DFT results

transition-state theory on r2SCAN+rVV10 (no better than guessing on published processes) predicts that the initial uptake of tetrakis(dimethylamido)hafnium after the inhibitor acetylacetone (enol) (100 Pa; a layer with a one-molecule gap in each cell wherever it stays) on bare W(110) vs. AlN(0001), surface Al atoms ¾ NH2-capped and ¼ NH3-capped (precursor at 10 Pa) (remark: this method missed its lab check on sticking probabilities; first steps on ideal surfaces, not a film's selectivity; this approach missed its lab check on selectivity; uptake on W(110) is rough) has a log10 of the uptake rate on W(110) over that on AlN (150 °C) of 4.8, a log10 of the uptake rate on W(110) over that on AlN (250 °C) of 3.4 and a log10 of the uptake rate on W(110) over that on AlN (350 °C) of 2.5.